Simulation summary

According to transition-state theory on r2SCAN+rVV10 with RPBE's prefactor, Cl_1 on Ni(111) (remark: this method missed its lab check on barriers) has an adatom hop rate per path along the easy diffusion direction at 25 °C of 2.4e+09 s⁻¹, an adatom hop rate per path along the easy diffusion direction at 100 °C of 1e+10 s⁻¹, an adatom hop rate per path along the easy diffusion direction at 250 °C of 5.2e+10 s⁻¹ and an adatom hop rate per path along the easy diffusion direction at 400 °C of 1.3e+11 s⁻¹. According to ωB97X-D3(BJ), gaseous TaO(NH2)⁺ (doublet, cation of: amidooxotantalum) has a Hirshfeld partial charge on tantalum of 1.15 e, a Hirshfeld partial charge on oxygen of -0.26 e, a Hirshfeld partial charge on the amido ligand of 0.11 e, a Hirshfeld spin density on Ta of 1.02, a Hirshfeld spin density on O of -0.01 and an amido ligand spin population (Hirshfeld) of 0.00. According to RPBE ΔSCF on r2SCAN+rVV10 geometries, a surface Ir atom (bonded to 9 Ir, and to I of the adsorbate; 1.2 Å below the adsorbate-free surface's top heavy atom; one of 4 alike) beside reacted HfI4 (split into HfI3 (on Ir and O) and I (on Ir)) on Ir(111)-(2×2) with 0.25 ML of O in fcc sites (surface coverage 0.98 nm⁻²) (remark: its lab check passed, but had no case like this; other products may be lower) has an Ir 4f7/2 binding energy (referenced to the Fermi level, calibrated to one measured line) of 60.45 eV and a ΔE$_{B}$(Ir 4f7/2) relative to the substrate line of -0.35 eV. According to scalar-relativistic LDA, an isolated pair of neutral Ti and Zr atoms (lowest electronic state found, spin-unrestricted) (remark: unlike r2SCAN's) has a net number of unpaired electrons at 1.6 Å of 2.